Task: estimate the HSE06 on r²SCAN geometries result for an In atom (with a share of the trapped electrons; neighbours O at 2.11, 2.15, 2.17 and 2.18 Å; nearest metal Ga at 3.03 Å; 1.98 Å from the defect) at an O vacancy (charge 0; the missing O was bonded to 2 In and 1 Ga; nearest metals Ga at 1.7 Å, In at 2.0 Å, In at 2.5 Å, Zn at 2.9 Å and In at 3.0 Å) in amorphous InGaZnO4 (cooled at 270 K/ps) (remark: such values missed their lab check, which had only other elements; a learned potential made the glass).
Answer: quadrupole coupling C_Q of ¹¹⁵In -129 MHz and field-gradient asymmetry η 0.47